Zr6CN2 (P-31m)
functional: DFT (r2SCAN)
lattice parameter along the a axis: 5.713 Å
unit cell dimension c: 5.322 Å

intermetallic IrRhCo<sub>2</sub>Al<sub>4</sub> (P4/mmm, no. 123)
functional: MACE-MPA-0 (machine-learned potential)
cell volume per atom: 12.7 Å³/atom

CuAu<sub>2</sub>Te<sub>4</sub> (copper gold telluride) (C2/m, no. 12), Br<sub>Te</sub> center (7-fold site), 1 in every 16 substituted
functional: optB88-vdW
remark: doubtful: it includes the strain energy of another functional's geometry
ΔE<sub>sub</sub>: -0.60 eV

La<sub>2</sub>AsTe (Pmmn, no. 59)
functional: HSE03
elastic-constant Debye temperature T<sub>D</sub>: 246.9 K

Nb<sub>2</sub>IrSi<sub>2</sub> (niobium iridium silicide) (C2/m, no. 12), Bi<sub>Si</sub> center (next to 1 Ir, 7 Nb and 1 Si), 1 in every 12 substituted
functional: vdW-DF-C09
remark: doubtful: it includes the strain energy of another functional's geometry
ΔE<sub>sub</sub>: 3.14 eV

CoPd2Ni9 (P4/mmm), neutral Pd-on-Ni antisite (site 2 of 4), 48-atom cell, from the pure elements
functional: r2SCAN+rVV10
remark: doubtful: it includes the strain energy of another functional's geometry
E<sub>f</sub>: 0.12 eV

YAg4Al8 (C2/m), neutral Ag-on-Al antisite (12-fold site), 26-atom cell
functional: DFT-PBEsol
density of states within about 0.4 eV of the Fermi energy: 0.275 states/eV per atom

ordered Hg<sub>0.375</sub>Zn<sub>0.625</sub>S<sub>0.5</sub>Te<sub>0.5</sub> (Pm, no. 6), Cl<sub>Te</sub> center (site 4 of 4), 1 in every 8 substituted
functional: DFT (r2SCAN)
lattice parameter along the a axis: 7.303 Å
unit-cell parameter b: 4.178 Å
unit cell dimension c: 14.12 Å
average nearest-neighbor distance at the 4-coordinate dopant site: 2.843 Å
per-atom volume change ΔV/V<sub>0</sub>: 1.038 %

ZrTa<sub>4</sub>C<sub>3</sub> (zirconium tantalum carbide) (P6<sub>3</sub>/mmc, no. 194), Sn<sub>Ta</sub> center (6-fold site), x_Sn = 4.17%
functional: DFT (r2SCAN)
density of states within about 0.4 eV of the Fermi energy: 0.453 states/eV per atom

Mg2TiIn3S8 (R-3m), neutral S vacancy (next to 3 In and 1 Mg), 28-atom cell
functional: r2SCAN+rVV10
net spin magnetization integrated over the cell: 2 μB
maximum spin magnetic moment on a single atom: 0.828 μB

CaO<sub>4</sub>Cl<sub>2</sub>, V<sub>Ca</sub> (q = 0) center in a sheet, calculated in a cell of 28 atoms
functional: DFT-PBEsol
net spin magnetization integrated over the cell: 2 μB
maximum spin magnetic moment on a single atom: 0.074 μB

TaSeTe (P3m1, no. 156), free-standing 2D crystal, 4 layers thick
functional: r2SCAN+D3(BJ)
density of states within about 0.2 eV of the Fermi energy: 0.621 states/eV per atom

PtSn<sub>2</sub>S<sub>4</sub>Se<sub>2</sub>, V<sub>Sn</sub> (q = 0) center (next to 3 S and 3 Se) in a sheet, 27-atom cell, μ<sub>i</sub> = μ<sub>i</sub>(pure element)
functional: SCAN+rVV10
remark: doubtful: it includes the strain energy of another functional's geometry
E<sub>f</sub>: 3.21 eV

intermetallic RhIn<sub>5</sub> (I4/mcm, no. 140), Rh<sub>i</sub> (q = 0) center, 24-atom supercell, In-rich conditions
functional: DFT (r2SCAN)
remark: doubtful
E<sub>f</sub>: 0.66 eV

SnHgSe<sub>2</sub> (tin mercury selenide) (R3m, no. 160), free-standing 2D crystal, 3 layers thick
functional: DFT (LDA)
remark: doubtful
electron work function: 4.61 eV

Cd<sub>2</sub>MgZn<sub>3</sub>O<sub>6</sub> (cadmium magnesium zinc oxide) (Cm, no. 8)
functional: MACE-MPA-0 (machine-learned potential)
cell volume per atom: 13.7 Å³/atom

RbCdIrCl<sub>6</sub> (rubidium cadmium iridium chloride) (P312, no. 149), F<sub>i</sub> (q = 0) center, calculated in a cell of 27 atoms
functional: DD-RSH-CAM
remark: doubtful
calculated maximum gap around the Fermi energy: 2.420 eV
calculated E<sub>LUMO</sub> − E<sub>HOMO</sub>: 2.420 eV

La4Ni3O8 (Fmmm), Al substituting for Ni (site 1 of 2), 1 in 6
functional: DFT (r2SCAN)
remark: doubtful: the cells may be in different spin or electronic states, so their differences needn't come from the stated change
ΔE<sub>sub</sub>: -3.49 eV

intermetallic Sr<sub>3</sub>Au<sub>2</sub>In<sub>7</sub> (C2/m, no. 12)
functional: r2SCAN+SOC
density of states within about 0.4 eV of the Fermi energy: 0.391 states/eV per atom

V<sub>6</sub>CrGe (vanadium chromium germanide) (Pm-3, no. 200), H<sub>i</sub> (q = 0) center, calculated in a cell of 32 atoms
functional: DFT-PBEsol
density of states within about 0.4 eV of the Fermi energy: 0.882 states/eV per atom

intermetallic MgLa<sub>2</sub>Sn<sub>9</sub> (P4/mmm, no. 123), Mg<sub>Sn</sub> (q = 0) center (site 2 of 4), 24-atom cell, μ<sub>i</sub> = μ<sub>i</sub>(pure element)
functional: PET-OMAD-S (machine-learned potential)
E<sub>f</sub>: -0.06 eV

intermetallic Ba<sub>2</sub>Sr<sub>2</sub>Pd (P4/mmm, no. 123), Ar<sub>i</sub> (q = 0) center, 30-atom cell, μ<sub>i</sub> = μ<sub>i</sub>(pure element)
functional: r2SCAN+SOC
remark: doubtful: it includes the strain energy of another functional's geometry
E<sub>f</sub>: 1.11 eV

intermetallic RuFeIr<sub>3</sub>, (001)-oriented film, thickness ≈ 10 Å, indices referred to the ordered cell, Co substituted for the outermost Ir
functional: BEEF-vdW
electron work function: 4.98 eV

CoS<sub>2</sub>O<sub>6</sub>F<sub>2</sub> (P-3, no. 147), S<sub>i</sub> (q = 0) center, calculated in a cell of 33 atoms
functional: LDA+U
net spin magnetization integrated over the cell: 9 μB
maximum spin magnetic moment on a single atom: 2.719 μB